{"compound": "TlPt₂Se₃", "space_group": "P-3m1", "method": "r²SCAN+rVV10", "density [g/cm³]": 10.00, "energy above competing phases [meV/atom]": -64, "cohesive energy [eV/atom]": 4.28}